Compound & Symmetry & Functional & Remark & Result \\
\hline
BaEu2O5Si & I4/mcm & DFT-PBE & - & maximum local magnetic moment 6.69 μB; volume magnetization μ0M 1.21 T; E(lowest non-FM order) − E(FM) 2 meV per magnetic atom \\
Ba2O5Ti2 & P4/mmm & DFT (r2SCAN) & - & maximum local magnetic moment 0.32 μB; volume magnetization μ0M 0.00 T; absolute value of the spin polarization at EF 0.0 %; E(lowest non-FM order) − E(FM) -12 meV per magnetic atom \\
MgMn3Te4 & Pmma & r2SCAN+rVV10 & - & maximum local magnetic moment 4.38 μB; E(lowest non-FM order) − E(FM) -138 meV per magnetic atom \\
L10 CuNi & P4/mmm & DFT (r2SCAN) & - & maximum local magnetic moment 0.37 μB; volume magnetization μ0M 0.20 T; absolute value of the spin polarization at EF 57 %; E(lowest non-FM order) − E(FM) 6 meV per magnetic atom \\
NiO6Pr2Pt & P21/c & DFT (r2SCAN) & 4f moments left out & maximum local magnetic moment 1.58 μB; volume magnetization μ0M 0.00 T; E(lowest non-FM order) − E(FM) -4 meV per magnetic atom \\
BaNaTe3U & C2/m & DFT-PBE & - & maximum local magnetic moment 2.74 μB; volume magnetization μ0M 0.00 T; absolute value of the spin polarization at EF 0.0 %; E(lowest non-FM order) − E(FM) -25 meV per magnetic atom \\
MnFe(CN)6 & Fm-3m & DFT (r2SCAN) & - & maximum local magnetic moment 2.19 μB; volume magnetization μ0M 0.14 T; E(lowest non-FM order) − E(FM) 13 meV per magnetic atom \\
Br3Ti & P-1 & r2SCAN+rVV10 & - & maximum local magnetic moment 0.83 μB; volume magnetization μ0M 0.00 T; E(lowest non-FM order) − E(FM) -5 meV per magnetic atom \\
Br8ReS2 & C2/m & r2SCAN+rVV10 & - & maximum local magnetic moment 1.52 μB; volume magnetization μ0M 0.11 T \\
F5Li3Ni & Cm & r2SCAN+U & - & maximum local magnetic moment 1.73 μB; volume magnetization μ0M 0.00 T; E(lowest non-FM order) − E(FM) -20.4 meV per magnetic atom \\
K4MnCl6 & Im-3m & r2SCAN+U+rVV10 & - & maximum local magnetic moment 4.50 μB; volume magnetization μ0M 0.00 T; E(lowest non-FM order) − E(FM) -1 meV per magnetic atom \\
Cl4KMo & P-1 & r2SCAN+rVV10 & - & maximum local magnetic moment 1.76 μB; volume magnetization μ0M 0.00 T; E(lowest non-FM order) − E(FM) -224.2 meV per magnetic atom \\